Simulation summary

| formula | symmetry | theory | ΔE_f [eV per atom] |
|---|---|---|---|
| La4Se3S | Cmmm | r2SCAN+rVV10 | -2.32 |
| Br₈CsIn₃ | No. 164 | r2SCAN+rVV10 | -1.06 |
| Sc2FeRu5B2 | P4/mbm | r²SCAN | -0.51 |
| In₉Nd₁₁Ni₄ | No. 65 | r²SCAN | -0.58 |
| In₂Pd₃Ti | No. 65 | r²SCAN | -0.60 |
| La5Ga2Sn2 | Cmce | r²SCAN | -0.74 |
| C₆H₇IO₃ | No. 4 | r2SCAN+rVV10 | -0.34 |
| Al₂MgY₂ | No. 127 | r²SCAN | -0.40 |